Calculated properties

Crystal  Symmetry  Functional  Electrical resistivity at 300 K [μΩ-cm]
CaRhIn5  P4/mmm  DFT-PBEsol  14.8
hexagonal BiPt2Sb  P-6m2  DFT (r2SCAN)  16.4